Simulation summary

Q: What does PBEsol give for tetragonal Ag6CdAl in P4/mmm?
A: The bulk elastic modulus is 114 GPa.

Task: estimate the MACE-MPA-0 (machine-learned potential) result for cubic ScZrP2 in Fd-3m.
Answer: bulk elastic modulus 110 GPa